Calculated properties

Crystal, Space group, System, Theory, Remark, ³¹P isotropic hyperfine interaction a_iso [MHz], Dipolar ³¹P hyperfine coupling T (A∥ = A_iso + 2T) [MHz]
beta-silicon nitride, -, "P_Si–Mg_Si pair, charge +1, spin 1, about C1 symmetry, nucleus: P with 4 N at 1.57 to 1.69 Å, part of the defect, 3.58 Å from the atom with the most spin", HSE06, the isotropic part lacks core polarization, -2.71, 0.47
zinc-blende GaP, F-43m, "Cr on Ga's site, charge -2, spin 5/2, about Td symmetry, nucleus: P with 3 Ga at 2.31 Å and 1 Cr at 2.40 Å, 2.4 Å from the atom with the most spin, mean of 4 alike", PBEsol on HSE06 geometries, the isotropic part lacks core polarization; in a test radical the isotropic part was over 25% off the all-electron value, -30.3, -0.25
alpha-quartz GeO2, P3121, "Hf on Ge's site next to P on Ge's site, charge 0, spin 1/2, about C1 symmetry, nucleus: P with 4 O at 1.53 to 1.56 Å, part of the defect, 3.55 Å from the atom with the most spin", DD-PBE0 on HSE06 geometries, this charge is never the stable one; the isotropic part lacks core polarization, -6.74, 1.37
InP (indium phosphide), -, "In_P, charge +1, spin 3/2, about Td symmetry, nucleus: P with 4 In at 2.54 to 2.56 Å, 4.24 Å from the atom with the most spin, mean of 12 alike", PBEsol on HSE06 geometries, the isotropic part lacks core polarization; in a test radical the isotropic part was over 25% off the all-electron value, 20.5, 7.29
HfSiO4, I41/amd, "P on Si's site next to P on Si's site, charge -1, spin 1/2, about C1 symmetry, nucleus: P with 3 O at 1.55 to 1.58 Å and 1 P at 2.23 Å, part of the defect, 2.23 Å from the atom with the most spin", DD-PBE0 on HSE06 geometries, this charge is never the stable one; the isotropic part lacks core polarization, 592, 27.7